DFT results

Compound & Symmetry & Functional & Volume [A^3/atom] \\
\hline
Hf2VCN2 & P3m1 & PBE & 11.0 \\